crystal & symmetry & system & method & remark & result \\
\hline
monoclinic AlGaO3 & Cm & - & DFT-PBE & - & a-axis length 12.19 Å; lattice parameter b 3.011 Å; c 5.793 Å; density 4.658 g cm⁻³; mean distance to the closest neighbouring atom 1.843 Å; ∠(a, c) of the conventional cell 103.9 degrees \\
tetragonal GaLiNaH2 & I4mm & (1 1 0) face, 4.3 Å film & DFT-PBE & - & WF 3.06 eV \\
GaAl2BN4 & Pm & neutral Ga vacancy, 32-atom cell & r²SCAN0 & - & theoretical energy separation between the highest filled and lowest empty states 1.568 eV; total spin magnetic moment of the cell 3 μB; largest single-site spin moment (m_max) 0.614 μB \\
orthorhombic SnHgTi2 & Pmmm & (1 1 0) face, 4.8 Å film & DFT-PBEsol & - & average DOS within approximately ±0.2 eV of the Fermi level 1.270 states/eV per atom \\
Mg2GeSiN4 & P21 & - & DFT-r2SCAN & - & hole effective mass (harmonic mean over directions) 1.614 m_0 \\
δ′-Ti2N & I41/amd & neutral O interstitial, 30-atom cell, Ti-rich & DFT (LDA) & doubtful: it includes the strain energy of another functional's geometry & ΔE_f -5.62 eV \\
B2 ScRu & Pm-3m & (110) surface, 13.6 Å film & PET-MAD-S 1.6 (machine-learned potential) & - & specific surface energy 2.14 J/m2 \\
trigonal TiAsCl & P3m1 & - & PBE+D3(BJ) & - & bulk modulus K 36 GPa \\